{"formula": "InF₃ (indium trifluoride)", "sg": "R-3c", "case": "(11-20) slab, 10.8 Å thick film", "xc": "r2SCAN+D4", "remark": "doubtful: it includes the strain energy of another functional's geometry", "surface formation energy [J m⁻²]": 0.91}
{"formula": "TiSiC₂(11-20) surface", "sg": "P6₃mc", "case": "4.8 Å thick film", "xc": "PET-OMAD-S (machine-learned potential)", "surface formation energy [J m⁻²]": 2.03}
{"formula": "Ta₃CN₂(010) surface", "sg": "Amm2", "case": "13.8 Å thick film", "xc": "PET-MAD-S 1.6 (machine-learned potential)", "surface formation energy [J m⁻²]": 3.07}
{"formula": "SnPbSTe", "sg": "R3m", "case": "(11-20) surface, 8.8 Å film", "xc": "GGA-PBE", "surface formation energy [J m⁻²]": 0.17}
{"formula": "TaRu₂Al(110) surface", "sg": "P4/mmm", "case": "6.5 Å thick film", "xc": "r²SCAN", "remark": "doubtful: it includes the strain energy of another functional's geometry", "surface formation energy [J m⁻²]": 2.62}
{"formula": "PtSn₄(110) surface", "sg": "Ccce", "case": "8.4 Å thick film", "xc": "SevenNet-l3i5 (machine-learned potential)", "surface formation energy [J m⁻²]": 0.42}
{"formula": "Ta₂NbP₃(010) surface", "sg": "Amm2", "case": "9.9 Å thick film", "xc": "GGA-PBE", "remark": "doubtful: it includes the strain energy of another functional's geometry", "surface formation energy [J m⁻²]": 2.56}
{"formula": "Cu3Au-type Pt₃Zn(111) surface", "case": "8.9 Å thick film", "xc": "GGA-PBE", "remark": "doubtful: it includes the strain energy of another functional's geometry", "surface formation energy [J m⁻²]": 1.27}
{"formula": "RuB₂ (ruthenium diboride)", "sg": "Pmmn", "case": "(100) slab, 7.1 Å thick film", "xc": "r²SCAN", "surface formation energy [J m⁻²]": 2.71}
{"formula": "Rb₂Pd₃Se₄(010) surface", "sg": "Fddd", "case": "8.5 Å thick film", "xc": "revPBE", "remark": "doubtful: it includes the strain energy of another functional's geometry", "surface formation energy [J m⁻²]": 0.66}
{"formula": "polar orthorhombic zirconium(IV) oxide(100) surface", "case": "7.9 Å thick film", "xc": "PET-MAD-S 1.6 (machine-learned potential)", "remark": "doubtful: a label or description may not fit the structure that was computed", "surface formation energy [J m⁻²]": 1.42, "experiment": "ZrO2 (amorphous): mean surface energy = 0.5 J/m² (surface in air, drop solution calorimetry)"}
{"formula": "InBNSb(11-20) surface", "sg": "P3m1", "case": "5.4 Å thick film", "xc": "r²SCAN", "remark": "doubtful: it includes the strain energy of another functional's geometry", "surface formation energy [J m⁻²]": 0.41}